| Formula | System | Functional | Remark | Core-level Hf 4f7/2 binding energy (from the vacuum level of the adsorbate-free surface, calibrated to one measured line) [eV] |
|---|---|---|---|---|
| bare (-111) surface of monoclinic HfO<sub>2</sub> | surface Hf atom (bonded to 6 O, and to F of the adsorbate; 1.3 Å below the adsorbate-free surface's top heavy atom) beside reacted HF (split into F (on Hf) and H (on O)), coverage 0.76 per nm² | PBEsol ΔSCF on r²SCAN+rVV10 geometries | its lab check passed, but had no case like this; its calibration, in a metal, may not carry over; other products may be lower; less sure for a transition metal in a compound | 21.20 |